## Ag2In2Se3Te (C2)
r²SCAN results
theoretical bandgap energy: 0.42 eV

## NbRhCo<sub>4</sub> (F-43m, cubic)
HSE06 results
remark: doubtful
V/N: 12.9 A^3/atom

## InAl<sub>5</sub>P<sub>6</sub> (P3m1, trigonal)
LDA results
remark: doubtful: it includes the strain energy of another functional's geometry
ΔE<sub>f</sub>: -0.54 eV atom⁻¹

## Au<sub>2</sub>CaSiS<sub>4</sub> (Pmn2<sub>1</sub>, orthorhombic)
PBEsol results
remark: without LO-TO splitting
highest-frequency Γ mode without LO–TO splitting: 521 cm⁻¹

## TaTi<sub>3</sub>CN (Cm, monoclinic)
PET-OMat-S (machine-learned potential) results
remark: without LO-TO splitting
highest-frequency Γ mode without LO–TO splitting: 678 cm⁻¹

## La<sub>2</sub>IrTe (R-3m, rhombohedral)
PET-OMat-S (machine-learned potential) results
K<sub>0</sub>: 61 GPa

## ScRhFeCd (F-43m, cubic)
HISS results
remark: doubtful: the run may have ended in a false, metastable or unconverged electronic or spin state; without LO-TO splitting
highest-frequency Γ mode without LO–TO splitting: 245 cm⁻¹

## GaB<sub>2</sub>NAs<sub>2</sub> (P3m1, trigonal)
PBEsol results
remark: without LO-TO splitting
highest-frequency Γ mode without LO–TO splitting: 909 cm⁻¹

## Ga2PAs (P3m1)
HSE06 results
theoretical smallest valence-to-conduction band gap at the same k-point: 1.698 eV
measured: GaP0.5As0.5 (alloy, F-43m): smallest direct gap 2.04 eV (polycrystal, 1e+17 carriers per cm³, 300 K, electroreflectance)

## MgIn2Se4 (I-42m), +1.6% biaxial strain in the (110) plane, other dimensions held
r²SCAN results
ΔE vs. the undeformed cell: 3.445 meV atom⁻¹
direction-averaged in-plane stress σ<sub>ip</sub> (positive for tension): 1.163 GPa

## LiIO<sub>3</sub> (Pmn2<sub>1</sub>, orthorhombic)
PBEsol results
volumetric mass density: 4.149 g cm⁻³
avg. NN distance r<sub>NN</sub>: 1.836 Å
lattice parameter a: 5.715 Å
lattice parameter b: 4.933 Å
lattice constant c: 5.164 Å
average Li-site bond length (12 nearest neighbors): 2.935 Å
measured: LiIO3 (P63): density 4.502 g/cm³ (305 K)

## YCuOTe (P4/nmm)
LDA+U results
harmonic average of the effective mass of holes over crystal directions: 0.397 m₀

## MgHg<sub>2</sub>ZnTe<sub>4</sub> (R3m, rhombohedral)
PBEsol results
V/N: 32.5 A^3/atom

## InGaAt<sub>6</sub> (C2, monoclinic)
LDA results
V/N: 39.1 A^3/atom

## BaSi2 (P6/mmm)
vdW-DF-C09 results
density of electronic states g(E) within roughly 0.2 eV on either side of the Fermi level: 0.611 states/eV per atom
mean Fermi velocity ⟨v<sub>F</sub>⟩: 5.416 10⁵ m/s
ΔE (vs. P-3m1 phase): 30.79 meV atom⁻¹

## NbPd<sub>2</sub>Al (P4/mmm, tetragonal), P = 6 GPa
LDA results
theoretical bandgap energy: 0.00 eV